First-principles data

| Formula | Symmetry | Case | Theory | Result |
|---|---|---|---|---|
| tetragonal TaSiC₂ | P-4m2, #115 | - | DFT (PBEsol) | density of states within about 0.2 eV of the Fermi level 0.510 states/eV per atom; mean Fermi velocity 4.147 10⁵ m/s |
| rhombohedral Ge₂S₃ | R-3, #148 | - | OFR2 | theoretical band gap 0.34 eV |
| tetragonal Mn₅Te₄ | I4/m, #87 | - | DFT (r2SCAN) | net magnetic moment 1.75 μB per atom |
| Ga2B2N3As | R3m | - | hybrid DFT (HSE06) | theoretical band gap 0.57 eV |
| KYbSe2 | P63/mmc | - | DFT (r2SCAN) | mean electron effective mass 0.52 electron masses |
| orthorhombic Nb₃C₂N | Immm, #71 | - | DFT (PBEsol) | formation energy -0.85 eV per atom |
| orthorhombic Ca₃MgS₄ | Cmmm, #65 | - | PBE0 | theoretical smallest direct gap 4.282 eV; median energy of the optical transitions 8.383 eV |
| tetragonal V₅S₄ | I4/m, #87 | +0.5% uniaxial strain along [001] | MS-B86bl | density of states within about 0.2 eV of the Fermi level 0.611 states/eV per atom |
| monoclinic Al₄SiO₈ | C2/m, #12 | -1.2% biaxial strain in the (001) plane | DFT (PBEsol) | hole mass (harmonic mean over directions) 5.270 m_e; energy relative to the unstrained cell 3.551 meV/atom; mean in-plane stress, positive in tension -4.569 GPa |
| hexagonal RbLa₂TlSe₄ | P-6m2, #187 | - | DFT (r2SCAN) | formation energy -1.88 eV per atom |
| alpha-Ti3Au | Pm-3m | - | DFT (PBEsol) | density of states within about 0.2 eV of the Fermi level 1.584 states/eV per atom; mean Fermi velocity 1.878 10⁵ m/s |
| tetragonal CsRbNiH₄ | I-4m2, #119 | - | hybrid DFT (HSE06) | density 3.033 g/cm³; mean distance to the nearest neighbour 1.968 Å; lattice constant a 6.153 Å; lattice constant c 8.130 Å; mean distance from the Ni site to its 4 nearest neighbours 1.537 Å |